Simulation summary

freestanding ZrO2 membrane with (001) faces and 6 cation layers, derived from the centrosymmetric Pbcn polymorph, indexed on a 5.0 × 5.6 × 5.2 Å cell, with 2 H2O taken up on each face per 28 Å² cell | r²SCAN+rVV10 (remark: this method missed its lab check; the Pbcn crystal isn't quite a minimum; it may have no barrier to the lower form; rough, as the bare film leaves this phase; only metastable) | reaction energy per H2O taken up by the bare film (negative if exothermic): -1.704 eV
unsupported 6-cation-layer HfO2 (110) slab cleaved from the tetragonal P42/nmc phase, indexed on a 3.6 × 3.6 × 5.2 Å cell, with 2 × (O added as a peroxide) on each face per 26 Å² cell | PBEsol on r²SCAN+rVV10 geometries (remark: not checked against measurements; the bare film was held to its symmetry) | adsorption energy per O atom as peroxide, relative to the bare film and O2 (negative if favorable): -0.197 eV
free-standing (011) slab of polar orthorhombic (Pca21) Hf0.5Zr0.5O2 with 8 cation layers, polar axis c, Hf and Zr in alternate planes, with 2 H2O taken up on each face per 37 Å² cell | LDA on r²SCAN+rVV10 geometries (remark: the same calculation in r2SCAN+rVV10 missed its lab check; includes the effect of the field from its faces' net charge; it may have no barrier to the lower form; rough, as the bare film leaves this phase; only metastable) | reaction energy per H2O taken up by the bare film (negative if exothermic): -1.516 eV